Q: What does hybrid DFT (HSE06) give for Ca₇MgGe₁₆O₄₀ (P1)?
A: The theoretical energy band gap is 4.60 eV.

Q: What does r2SCAN, against HSE06's band edges give for a P dopant on a S site (P_S) in Cu₂ZnIn₂S₅ (Cm)?
A: The depth of the deepest CTL from the closest band edge is 0.54 eV, the acceptor level above the VBM is 0.62 eV, the classical energy barrier to non-radiative capture at the defect is 0.64 eV and the acceptor-related emission peak energy is 0.52 eV.

Q: What does DFT (r2SCAN) give for CuAu-ordered copper gallium ditelluride?
A: The enthalpy of formation is -0.34 eV/atom.
When CuGaTe2 (I-42d) is measured, the formation enthalpy is -168.2 kJ/mol.

Task: estimate the DFT (r2SCAN) result for Sr7AgRu8F48 (P-1).
Answer: enthalpy of formation -2.74 eV/atom